{"formula": "diamond cubic silicon", "sg": "Fd3̄m, no. 227", "case": "Ag on a lattice site, charge -1, spin 1, about C3v symmetry, nucleus: Si with 3 Si at 2.32 to 2.35 Å and 1 Ag at 2.46 Å, 2.46 Å from the atom with the most spin, mean of 3 alike", "xc": "PBEsol on HSE06 geometries", "remark": "the ground state is unsure", "net spin on the atom (in its Voronoi cell) [electrons]": 0.237}
{"formula": "cubic gallium(III) phosphide", "case": "P vacancy, charge -2, spin 1/2, about C2 symmetry, nucleus: P with 4 Ga at 2.34 to 2.41 Å, 2.41 Å from the atom with the most spin, mean of 2 alike", "xc": "HSE06 hybrid DFT", "remark": "this charge is never the stable one", "net spin on the atom (in its Voronoi cell) [electrons]": 0.037, "net s spin on the atom (in its PAW sphere) [electrons]": 0.004, "net p spin on the atom (in its PAW sphere) [electrons]": 0.015, "net d spin on the atom (in its PAW sphere) [electrons]": 0.001}
{"formula": "4H-SiC", "sg": "P63mc", "case": "B on C's site, 4H polytype, charge 0, spin 1/2, on the quasi-cubic site of C, about C1 symmetry, nucleus: C with 4 Si at 1.87 to 1.90 Å, 3.15 Å from the atom with the most spin", "xc": "r2SCAN on HSE06 geometries", "net spin on the atom (in its Voronoi cell) [electrons]": 0.024}
{"formula": "low quartz (silicon dioxide)", "case": "defect pair of a F dopant on an O site and a F dopant on an O site, charge -1, spin 1/2, about C1 symmetry, nucleus: F with 1 Si at 1.65 Å, part of the defect, 1.65 Å from the atom with the most spin", "xc": "PBEsol on HSE06 geometries", "remark": "this charge is never the stable one", "net spin on the atom (in its Voronoi cell) [electrons]": 0.034}